Simulation summary

Q: What does PET-OMAD-S (machine-learned potential) give for intermetallic Pt<sub>4</sub>Ag<sub>5</sub> in I4/mmm?
A: The elastic stiffness constant C<sub>44</sub> is 69.13 GPa, the isotropic Poisson ratio (VRH) is 0.363, the isotropic aggregate V<sub>P</sub> is 3.911 km/s, the transverse elastic wave velocity in the polycrystal is 1.811 km/s and the Debye temperature from elastic constants is 242.1 K.

Q: What does MACE-MPA-0 (machine-learned potential) give for Sr<sub>2</sub>Au<sub>2</sub>PAs in P-6m2?
A: The mean atomic volume is 24.4 Å^3/atom.

Q: What does DFT (r2SCAN) give for CaBSi in P-6m2?
A: The unit-cell edge length a is 3.550 Å, the lattice parameter c is 4.362 Å, the ρ<sub>calc</sub> is 2.754 g/cm³, the average nearest-neighbor distance ⟨d<sub>NN</sub>⟩ is 2.364 Å and the shortest nearest-neighbor distance is 2.050 Å.

Q: What does DFT (r2SCAN) give for intermetallic FeCoRu<sub>2</sub>Ga<sub>4</sub> in I4mm (remark: doubtful)?
A: The ρ<sub>calc</sub> is 9.551 g/cm³, the average nearest-neighbor distance ⟨d<sub>NN</sub>⟩ is 2.541 Å, the unit-cell edge length a is 4.178 Å, the lattice parameter c is 23.74 Å, the mean bond length at the Co site for 8-fold coordination is 2.544 Å and the mean bond length at the Ru site for 8-fold coordination is 2.554 Å.